Simulation summary

compound	space group	theory	result	experimental value
RuBi4Cl2	I4/m	r2SCAN+rVV10 shifted to the HSE06 gap	refractive index at 589 nm (E ⊥ c) 3.98; index of refraction for c-polarized light (589 nm) 4.27	-
Fe2MoO4	C2/m, monoclinic	r2SCAN+U shifted to the HSE06 gap	refractive index at 589 nm for light polarized at 23° to a 2.68; index of refraction for b-polarized light (589 nm) 2.80; index of refraction at 589 nm for light polarized 57° from the c-axis 3.16	-
AcAg2O4	C2/c, monoclinic	r2SCAN shifted to the HSE06 gap	refractive index at 589 nm for light polarized along a 2.06; refractive index along c* at a wavelength of 589 nm 2.36; index of refraction for b-polarized light (589 nm) 2.60	-
FMg2N	R-3m, rhombohedral	r2SCAN shifted to the HSE06 gap	refractive index at 589 nm (E ⊥ c) 1.95; index of refraction for c-polarized light (589 nm) 1.94	-
SrPdF6	R-3	r2SCAN shifted to the HSE06 gap	refractive index at 589 nm (E ⊥ c) 1.65; index of refraction for c-polarized light (589 nm) 1.67	-
α-GeSe	-	r2SCAN+rVV10 shifted to the HSE06 gap	refractive index at 589 nm for light polarized along a 4.71; index of refraction for b-polarized light (589 nm) 4.48; index of refraction for c-polarized light (589 nm) 4.32	refractive index 4.25 (at 589 nm)
BiCuS3Sr	Pnma, orthorhombic	r2SCAN shifted to the HSE06 gap	refractive index at 589 nm for light polarized along a 3.16; index of refraction for b-polarized light (589 nm) 3.13; index of refraction for c-polarized light (589 nm) 3.31	-
Mo3Na2O12Zr	C2/c, monoclinic	r2SCAN shifted to the HSE06 gap	index of refraction for b-polarized light (589 nm) 2.14; refractive index at 589 nm for light polarized at 38° to a 2.20; index of refraction at 589 nm for light polarized 24° from the c-axis 2.23	-
AuScSe3Sn	Pnma, orthorhombic	r2SCAN+rVV10 shifted to the HSE06 gap	refractive index at 589 nm for light polarized along a 4.44; index of refraction for b-polarized light (589 nm) 3.79; index of refraction for c-polarized light (589 nm) 4.33	-
BiCuSrTe3	P21/m, monoclinic	r2SCAN shifted to the HSE06 gap with spin–orbit coupling	index of refraction for b-polarized light (589 nm) 4.16; refractive index at 589 nm for light polarized at 5° to a 4.24; 589 nm index of refraction with vibration direction nearly normal to (001) 4.63	-
C13H16FN5O2S2	P-1, triclinic	r2SCAN+rVV10 shifted to the HSE06 gap	index of refraction at 589 nm for light polarized 17° from the c-axis 1.70; refractive index at 589 nm for light polarized at 39° to a 1.80; refractive index n at 18° from [010] (λ = 589 nm) 1.98	-
BiO6SbTi	P-31c, trigonal	r2SCAN shifted to the HSE06 gap	refractive index at 589 nm (E ⊥ c) 2.33; index of refraction for c-polarized light (589 nm) 2.30	-
AlSe4SrY	P21/m, monoclinic	r2SCAN+rVV10 shifted to the HSE06 gap	index of refraction at 589 nm for light polarized 44° from the c-axis 2.56; index of refraction for b-polarized light (589 nm) 2.56; refractive index at 589 nm for light polarized at 27° to a 2.60	-
SnTe2	I-42d, tetragonal	r2SCAN shifted to the HSE06 gap with spin–orbit coupling	refractive index at 589 nm (E ⊥ c) 3.73; index of refraction for c-polarized light (589 nm) 3.10	-
CaO6SnW	P-31c, trigonal	r2SCAN shifted to the HSE06 gap	refractive index at 589 nm (E ⊥ c) 2.14; index of refraction for c-polarized light (589 nm) 2.00	-
Na2NbOF5	Cm	r2SCAN shifted to the HSE06 gap	index of refraction at 589 nm for light polarized 35° from the c-axis 1.50; index of refraction for b-polarized light (589 nm) 1.50; refractive index at 589 nm for light polarized at 36° to a 1.67	-
F5Fr2Ga	P4/mmm, tetragonal	r2SCAN shifted to the HSE06 gap with spin–orbit coupling	refractive index at 589 nm (E ⊥ c) 1.49; index of refraction for c-polarized light (589 nm) 1.50	-
FeHf2PdSb2	I-42d, tetragonal	r2SCAN shifted to the HSE06 gap	refractive index at 589 nm (E ⊥ c) 5.72; index of refraction for c-polarized light (589 nm) 5.89	-
RbLiPbCl4	P21/m	r2SCAN shifted to the HSE06 gap with spin–orbit coupling	index of refraction for b-polarized light (589 nm) 1.86; refractive index at 589 nm for light polarized at 30° to a 1.91; index of refraction at 589 nm for light polarized 11° from the c-axis 1.95	-
CsKNbF6	P-31c	r2SCAN shifted to the HSE06 gap	refractive index at 589 nm (E ⊥ c) 1.43; index of refraction for c-polarized light (589 nm) 1.42	-
LiFeAs2O7	C2	r2SCAN+U shifted to the HSE06 gap	refractive index at 589 nm for light polarized at 15° to a 1.85; index of refraction at 589 nm for light polarized 29° from the c-axis 1.91; index of refraction for b-polarized light (589 nm) 1.91	-
C2FeFrO6	R-3, rhombohedral	r2SCAN+U shifted to the HSE06 gap	refractive index at 589 nm (E ⊥ c) 1.87; index of refraction for c-polarized light (589 nm) 1.65	-
CuO4W	P21/c, monoclinic	r2SCAN shifted to the HSE06 gap	index of refraction for c-polarized light (589 nm) 2.62; index of refraction for b-polarized light (589 nm) 2.88; n(589 nm) for E ⊥ bc 3.21	-
BaMo8O24Sr7	P2, monoclinic	r2SCAN+U shifted to the HSE06 gap	refractive index at 589 nm for light polarized along a 1.44; index of refraction for c-polarized light (589 nm) 2.66; index of refraction for b-polarized light (589 nm) 2.68	-
AgGeS7Y3	P63, hexagonal	r2SCAN shifted to the HSE06 gap	refractive index at 589 nm (E ⊥ c) 2.78; index of refraction for c-polarized light (589 nm) 2.75	-
Ba2P2Zn	Ibam, orthorhombic	r2SCAN+rVV10 shifted to the HSE06 gap	refractive index at 589 nm for light polarized along a 3.31; index of refraction for b-polarized light (589 nm) 3.40; index of refraction for c-polarized light (589 nm) 3.74	-
Y2WO3(SeO3)3	P-1	r2SCAN shifted to the HSE06 gap	refractive index at 589 nm for light polarized at 36° to a 1.98; 589 nm index of refraction with vibration direction nearly normal to (001) 2.05; refractive index n at 38° from [010] (λ = 589 nm) 2.13	-
BiCl4La3O4	Amm2, orthorhombic	r2SCAN shifted to the HSE06 gap with spin–orbit coupling	refractive index at 589 nm for light polarized along a 2.15; index of refraction for b-polarized light (589 nm) 2.14; index of refraction for c-polarized light (589 nm) 2.07	-
Ag2O4Se	Fddd, orthorhombic	r2SCAN shifted to the HSE06 gap	refractive index at 589 nm for light polarized along a 1.99; index of refraction for b-polarized light (589 nm) 1.97; index of refraction for c-polarized light (589 nm) 2.00	-
BaCo4O7Y	Cmc21, orthorhombic	r2SCAN+U shifted to the HSE06 gap	refractive index at 589 nm for light polarized along a 2.21; index of refraction for b-polarized light (589 nm) 2.24; index of refraction for c-polarized light (589 nm) 2.28	-
C4N6Pb	Pnma, orthorhombic	r2SCAN shifted to the HSE06 gap with spin–orbit coupling	refractive index at 589 nm for light polarized along a 2.39; index of refraction for b-polarized light (589 nm) 1.72; index of refraction for c-polarized light (589 nm) 1.96	-
CaMgSe2	R3m, rhombohedral	r2SCAN shifted to the HSE06 gap	refractive index at 589 nm (E ⊥ c) 2.48; index of refraction for c-polarized light (589 nm) 2.56	-